{"compound": "CaI2·4H2O", "space_group": "#14", "method": "r²SCAN+rVV10", "calculated minimum direct band gap with spin-orbit coupling [eV]": 4.18}